{"formula": "Gd4Nb4PO15", "sg": "P1", "xc": "PBEsol", "largest spin moment on one atom [μB]": 6.877}
{"formula": "PtPd2Ag6", "sg": "C2/m", "xc": "r²SCAN", "volume [Å³/atom]": 16}
{"formula": "Ir1 Rh1 Sn1 Zn1", "sg": "F-43m", "xc": "HSEsol", "calculated band gap [eV]": 0.0}
{"formula": "(100)-oriented C1 Ge1 Si1 Sn1 surface", "sg": "Pmm2", "case": "16.2 Å slab", "xc": "MS1", "density of states within about 0.2 eV of the Fermi level [states/eV per atom]": 0.123}
{"formula": "(010)-oriented Ag1 Mn1 O4 surface", "sg": "P2_1/c", "case": "12.5 Å slab", "xc": "HSE06", "ionization potential [eV]": 7.4}
{"formula": "famatinite-type Cu3AsSe4", "case": "Pd incorporated on the As sublattice (Pd_As), site fraction 1/4", "xc": "PET-OMat-S (machine-learned potential)", "substitution energy [eV]": 0.2}
{"formula": "Al1 Ca2 Mn1 O5", "sg": "Cm", "xc": "PBEsol+DMFT", "largest lasting moment of a d shell in the paramagnet [μB]": 3.871, "largest instantaneous moment of a d shell [μB]": 3.955}
{"formula": "TeS2", "sg": "C2", "xc": "HSE06+D3(BJ)", "remark": "doubtful: the cell and its end members may not have kept one structure", "energy of mixing from S and Te in the P3221 structure [meV/atom]": 47.90}
{"formula": "Zn2NBr", "sg": "Pna21", "case": "(100) surface, 6.2 Å film", "xc": "HISS+SOC", "ionization potential [eV]": 6.7}
{"formula": "Cd1 Li1 Rb1 Te2", "sg": "I-4m2", "xc": "MS2", "remark": "doubtful", "hole mass (harmonic mean over directions) [m_e]": 0.543}
{"formula": "CsH6AsC2Se2", "sg": "C2/c", "case": "neutral vacancy on the As sublattice (V_As), 48-site supercell, all Δμ = 0 relative to the elemental phases", "xc": "HSE06", "remark": "doubtful: it includes the strain energy of another functional's geometry", "formation energy [eV]": 1.9}
{"formula": "Ga1 Ge1 In2 La6", "sg": "F222", "xc": "PET-MAD-S 1.6 (machine-learned potential)", "remark": "doubtful: the cell and its end members may not have kept one structure", "energy of mixing from La3InGa and La3InGe in the Fmmm structure [meV/atom]": 1.86}
{"formula": "Mo3Te2Se4", "sg": "Cm", "xc": "TPSS", "remark": "doubtful: it includes the strain energy of another functional's geometry", "formation energy [eV/atom]": -0.5}
{"formula": "(001)-oriented Cr1 W2 surface", "sg": "Cmcm", "case": "6.5 Å slab", "xc": "PBEsol", "work function [eV]": 5.0}
{"formula": "Hf2TaSe6", "case": "neutral Se vacancy in a sheet, 36-atom cell, from the pure elements", "xc": "HSE06", "remark": "doubtful: it includes the strain energy of another functional's geometry", "formation energy [eV]": 3.0}
{"formula": "B2 CoAl", "sg": "Pm-3m", "case": "As incorporated on the Al sublattice (As_Al), 6.25% As doping", "xc": "r²SCAN", "lattice constant a [Å]": 2.829, "mean distance from the doped site to its 8 nearest neighbours [Å]": 2.409, "change in volume per atom [%]": 0.870}
{"formula": "4Hb-TaSe2", "sg": "P6_3/mmc", "case": "Ni incorporated on the Ta sublattice (Ni_Ta) (site 2 of 2), site fraction 1/12", "xc": "rVV10", "remark": "doubtful", "net spin moment of the cell [μB]": 1.777}
{"formula": "IrRh3", "sg": "I4/mmm", "case": "(100) surface, 7.6 Å film", "xc": "r²SCAN+SOC", "surface energy [J/m2]": 2.8}
{"formula": "B6 Nb1 Sc2", "sg": "P6/mmm", "case": "C incorporated on the B sublattice (C_B), 5.56% C doping", "xc": "WC", "density of states within about 0.4 eV of the Fermi level [states/eV per atom]": 0.154}
{"formula": "Ba1 Bi1 Ge1 Pt2", "sg": "P2_1/m", "xc": "PET-OMat-S (machine-learned potential)", "volume [Å³/atom]": 24}
{"formula": "Mg14 Si1 Zn1", "sg": "P-6m2", "case": "neutral vacancy on the Mg sublattice (V_Mg) (next to 10 Mg, 1 Si and 1 Zn), 32-site supercell, all Δμ = 0 relative to the elemental phases", "xc": "r²SCAN", "formation energy [eV]": 0.7}
{"formula": "Bi3 In1 Te6", "sg": "Cm", "case": "Sb incorporated on the Bi sublattice (Sb_Bi) (site 3 of 3), site fraction 1/9", "xc": "r²SCAN+D3(BJ)", "remark": "doubtful: it includes the strain energy of another functional's geometry", "substitution energy [eV]": 0.3}
{"formula": "O4 Sb1 Sc1", "sg": "C2/c", "case": "N incorporated on the O sublattice (N_O) (next to 2 Sb and 1 Sc), site fraction 1/16", "xc": "HSE06", "lattice constant a [Å]": 6.810, "lattice constant b [Å]": 10.78, "lattice constant c [Å]": 4.911, "mean distance from the doped site to its 3 nearest neighbours [Å]": 2.126, "change in volume per atom [%]": 1.588}
{"formula": "ZrSnSe4", "case": "Y substituting for Zr in a sheet, 1 in 4", "xc": "r²SCAN", "work function [eV]": 6.5}
{"formula": "Pt2 Si3", "sg": "P6_3/mmc", "case": "Rh incorporated on the Si sublattice (Rh_Si) (6-fold site), 4.17% Rh doping", "xc": "r²SCAN+SOC", "density of states within about 0.4 eV of the Fermi level [states/eV per atom]": 0.273}
{"formula": "RbCdInCl6", "sg": "P312", "case": "(11-20) surface, 10.0 Å film", "xc": "PBEsol", "ionization potential [eV]": 7.4}
{"formula": "CrFe2AlB4", "sg": "Pmmm", "case": "Ga substituting for Al, 1 in 4", "xc": "PBEsol", "density of states within about 0.4 eV of the Fermi level [states/eV per atom]": 0.499, "spin polarisation near the Fermi level [%]": -9.80, "net spin moment of the cell [μB]": 9.88, "largest spin moment on one atom [μB]": 1.141}
{"formula": "Cd4ZnSTe4", "sg": "R3m", "xc": "r²SCAN", "electron effective mass [m_e]": 0.11}
{"formula": "Hf2ZrSnS8", "sg": "C2/m", "case": "sheet, 3 layers", "xc": "PET-MAD-S 1.6+D3(BJ) (machine-learned potential)", "cleavage energy [J/m2]": 0.3}
{"formula": "Mo2 Se8 Ta1 W1", "sg": "P-6m2", "case": "Cr incorporated on the Mo sublattice (Cr_Mo), site fraction 1/6", "xc": "r²SCAN+rVV10", "lattice constant a [Å]": 3.340, "lattice constant c [Å]": 26.09, "mean distance from the doped site to its 6 nearest neighbours [Å]": 2.459, "change in volume per atom [%]": -0.531}
{"formula": "Rh3 Y7", "sg": "P6_3mc", "case": "neutral O in an interstitial position (O_i), supercell of 40 atoms", "xc": "rMS-RPBEl", "density of states within about 0.4 eV of the Fermi level [states/eV per atom]": 1.003}
{"formula": "(10-10)-oriented Ag1 Al2 Au2 La1 surface", "sg": "P-3m1", "case": "11.5 Å slab", "xc": "rev-vdW-DF2", "remark": "doubtful: it includes the strain energy of another functional's geometry", "surface energy [J/m2]": 1.4}